| compound | system | theory | remark | result |
|---|---|---|---|---|
| low-density amorphous InGaZnO4 (mass density 5.24 g/cm³) containing an H_i defect | mean over 5 sites with 1 Ga + 1 Zn around the hydroxyl's O, Fermi level at the conduction band minimum, against ½H2 | HSE06 | a learned potential made the glass; not checked against measurements | defect formation energy, q = +1 -0.54 eV |
| am-SiO2 with a surface OH concentration of 4.1 per nm² | N atom (in a molecule with no bond to the surface; bonded to 2 C and Si; accepting an H bond from O; one of 2 alike) of intact adsorbed SiH(NMe2)3, coverage 0.69 per nm² | HSE06 ΔSCF on r2SCAN+rVV10 geometries | its lab check passed, but had no case like this; one small patch, and a learned potential made the glass; the surface is metastable, as it has a lower form | EB(N 1s) (adsorbate-free surface E_vac = 0, calibrated to one experimental line) 404.38 eV |